Calculated properties

compound & symmetry & functional & energy of formation [eV/atom] \\
\hline
NiPt$_4$Zn$_3$ & #139 & r²SCAN & -0.50 \\
RbCu$_2$SnCl$_8$ & #2 & r2SCAN+rVV10 & -1.21 \\
RbAmI$_6$ & #2 & r2SCAN+rVV10 & -1.06 \\
Ca$_2$Ni$_4$InSi$_3$ & #115 & r²SCAN & -0.51 \\
GdHg & #221 & r²SCAN & -0.55 \\
Hf$_4$C$_2$Sb & #63 & r²SCAN & -0.80 \\
C$_{24}$H$_{22}$Cu$_2$I$_2$N$_4$ & #2 & r2SCAN+rVV10 & -0.05 \\
Rb$_3$CrH$_6$ & #225 & r²SCAN & -0.28 \\